Calculated properties

O-doped (11-21)[1-100] symmetric tilt GB in hcp Ru, 1 solute atom per 0.84 nm² / RPBE (remark: the same calculation in r2SCAN missed its lab check) / minimum segregation energy over all sites, relative to an interstitial site in bulk Ru (negative if bound) -0.56 eV
the reaction AlH3(N(CH3)3)* → AlH2(N(CH3)3)* + H* on Al-terminated θ-CuAl2(001) precovered with 2.2 acac per nm², 1.83 nm² cell, acac: acetylacetonate / harmonic transition-state theory on optB88-vdW//rev-vdW-DF2 (remark: the same calculation in rev-vdW-DF2 missed its lab check on clean surfaces' barriers; the surface itself rearranges; the layer rearranges into a higher form than its reference, and a lower one may exist; the layer has a lower arrangement that the search missed; the barrier may be too high, as the path starts above the reactants' lowest state; may be too fast, as any rise to the separated fragments isn't counted) / log10 of the forward rate constant in s⁻¹ at 200 °C -1.6 / log10 of the forward rate constant in s⁻¹ at 300 °C 1.0 / log10 of the forward rate constant in s⁻¹ at 400 °C 2.8
sinoite (Si$_{2}$N$_{2}$O), Fe$_{\mathrm{Si}}$ center, charge-state-specific ground-state geometry / DD-r2SCAN (remark: the supercell may bias an open shell's anisotropy; not checked against measurements) / lowest eigenvalue of the elastic dipole tensor in charge state 0 (positive for lattice expansion) 5.2 eV / middle principal value of the elastic dipole tensor P$_{ij}$ at q = 0 (positive = expands the crystal) 8.6 eV / largest eigenvalue of the defect force-dipole tensor at charge 0 (positive when the defect expands the lattice) 11.0 eV
wurtzite AlN (P6$_{3}$mc, no. 186), N$_{\mathrm{i}}$ center, charge +2, spin 1/2, about C1 symmetry, nucleus: Al with 4 N at 1.82 to 1.99 Å, 2.54 Å from the atom with the most spin / r2SCAN on HSE06 geometries (remark: the isotropic part lacks core polarization) / ²⁷Al Fermi contact coupling A$_{iso}$ 38.0 MHz / b(²⁷Al) = (A$_{∥}$ − A$_{iso}$)/2 5.73 MHz